Calculations on HfCl4 adsorbed on F-terminated amorphous HfO2 (6.7 F nm⁻²) (1.19 nm² cell, gas at 10 Pa) with transition-state theory on optB88-vdW//r²SCAN+rVV10 (remark: not checked against measurements; includes a rearrangement of the surface; one patch of a glass that a learned potential made; the slab has a lower form) yield a log10 θ_mol,eq (fractional, non-reactive) at 250 °C of 0.0.

With transition-state theory on rev-vdW-DF2//r²SCAN+rVV10, we obtain for the reaction C4H9S* → C4H9* + S* at a full inhibitor layer of butanethiol (bound by BuSH → C4H9S* + ½ H2; 6.1 per nm²) on bare W(110) (1.48 nm² cell) (remark: r2SCAN+rVV10 missed its lab check on layers' densities and losses; with estimated vibrations) a forward Arrhenius activation energy at 250 °C of 0.43 eV, a log10[k₊ (s⁻¹)] for the forward reaction at 250 °C of 8.9 and a log10 of the gross forward rate per site in s⁻¹ at 250 °C, not corrected for the reverse reaction of 8.9.

With transition-state theory on rev-vdW-DF2//r²SCAN+rVV10, we obtain for the reaction HfCp2Me2 → C12H15Hf* + H* (by C-H scission; HfCp2Me2 = bis(cyclopentadienyl)dimethylhafnium) at a full inhibitor layer of trimethoxy(propyl)silane (bound by Si(nPr)(OMe)3 → SiC6H15O3* + ½ H2; 1.9 per nm²), less one molecule per cell, on bare Ru(0001) surface (1.57 nm² cell, gas at 10 Pa) (remark: not checked against measurements; with estimated vibrations) an Arrhenius activation energy of the surface reaction starting from the adsorbed state at 250 °C of 0.48 eV, a log10 k_fwd (k_fwd in s⁻¹, adsorbed reactant) at 250 °C of 8.5, a log10 of the backward rate constant (s⁻¹) at 250 °C of 4.5 and a log10 of the reaction probability per impingement at T = 250 °C of 0.0.

Calculations on tetrakis(ethylmethylamido)hafnium adsorbed on low-cristobalite SiO2(101) carrying 4.9 surface-bound Cl per nm² (1.63 nm² cell) with optB88-vdW//r²SCAN+rVV10 (remark: not checked against measurements) yield an adsorption energy for molecular (undissociated) adsorption, negative if favorable of -0.98 eV.

Calculations on tris(acetylacetonato)rhodium adsorbed on a-Si3N4 with an areal density of 4.3 per nm² for NH2 and 4.3 per nm² for NH (2.33 nm² cell) with rev-vdW-DF2//r²SCAN+rVV10 (remark: not checked against measurements; one patch of a glass that a learned potential made; the slab has a lower form) yield an adsorption energy for molecular (undissociated) adsorption, negative if favorable of -0.93 eV.

Calculations on the reaction Co(iPr-amd)2 → C16H33CoN4* + H* (by C-H scission, with the H going to the surface's N; Co(iPr-amd)2 = bis(N,N'-diisopropylacetamidinato)cobalt) on TiN(100) (clean surface) (1.78 nm² cell) with optB88-vdW//r²SCAN+rVV10 (remark: not checked against measurements) yield an E(adsorbed products) − E(separated reactants) of -2.10 eV.

Calculations on the reaction MoOCl4 → MoOCl3* + Cl* on clean c-TaN(100), distorted (1.54 nm² cell) with rev-vdW-DF2//r²SCAN+rVV10 (remark: r2SCAN+rVV10 missed its lab check on barriers; a bond of the adsorbed molecule is much longer than in the gas; a structure isn't fully relaxed; its electronic state is in doubt; other bonds change too; the ideal slab's distortion is peculiar to this cell) yield an activation energy Ea referenced to the adsorbed state of 0.43 eV.

With rev-vdW-DF2//r²SCAN+rVV10, we obtain for the reaction Ru(tmm)(CO)3 → Ru(tmm)(CO)2* + CO* (Ru(tmm)(CO)3 = tricarbonyl(trimethylenemethane)ruthenium) at a full inhibitor layer of (dimethylamino)trimethylsilane (bound by SiMe3(NMe2) → SiC5H14N* + ½ H2; 2.0 per nm²) on bare Cu(100) surface (1.01 nm² cell) (remark: not checked against measurements) a saddle-point energy relative to the isolated reactants of 1.39 eV, an activation energy Ea referenced to the adsorbed state of 1.87 eV, a ΔE‡ shift of the TS level by the inhibitor (inhibited − uninhibited, best site on each) of 1.89 eV and an E(adsorbed products) − E(separated reactants) of 0.80 eV.

With rev-vdW-DF2//r²SCAN+rVV10, we obtain for the reaction N-H* + HfCp(NMe2)3 → N-Hf(C5H5)(NMe2)2* + HNMe2 (HfCp(NMe2)3 = (cyclopentadienyl)tris(dimethylamido)hafnium) on NH2/NH3-terminated AlN(0001), with NH2 on 3/4 and NH3 on 1/4 of the topmost Al atoms (1.00 nm² cell) (remark: not checked against measurements; the polar slab has an unscreened field) a ΔEr for non-interacting reactants going to non-interacting products of 0.22 eV.

Calculations on a full inhibitor layer of bis(dimethylamino)dimethylsilane (bound by SiMe2(NMe2)2 + H* → SiC4H12N* + C2H7N) on amorphous MoO3 with 4.1 OH/nm² (model of the native oxide on Mo) (1.46 nm² cell, 2.0 molecules per nm²) with optB88-vdW//r²SCAN+rVV10 (remark: r2SCAN+rVV10 missed its lab check on layers' densities and losses; one patch of a glass that a learned potential made; this layer may not form) yield a mean ΔEr per molecule of -1.30 eV.

Calculations on the reaction Ru(EtCp)2 → Ru(EtCp)* + EtCp* (Ru(EtCp)2 = bis(ethylcyclopentadienyl)ruthenium) on Co(0001)-(1×1)-H with H in fcc sites (0.84 nm² cell, gas at 10 Pa) with transition-state theory on r²SCAN+rVV10 (remark: this method missed its lab check on sticking probabilities; a higher saddle may lie on the way; an unconfirmed saddle; another reaction may be faster; crowded by its periodic images; the product can fall back, so it assumes a further step that takes 1 s; with estimated vibrations) yield a common logarithm of the net per-site reaction rate in s⁻¹ at 150 °C, competition from other reactions ignored of -18.3, a common logarithm of the net per-site reaction rate in s⁻¹ at 250 °C, competition from other reactions ignored of -17.5, a common logarithm of the net per-site reaction rate in s⁻¹ at 350 °C, competition from other reactions ignored of -16.9 and a common logarithm of the net per-site reaction rate in s⁻¹ at 450 °C, competition from other reactions ignored of -16.4.

Calculations on the reaction MoF6 → MoF4* + F* + F* at a full inhibitor layer of ethanol (bound by EtOH → C2H5O* + ½ H2; 5.9 per nm²) on bare Mo(110) (1.54 nm² cell) with optB88-vdW//r²SCAN+rVV10 (remark: not checked against measurements; the inhibitors move aside, over an unknown barrier) yield an E(adsorbed products) − E(separated reactants) of -3.21 eV.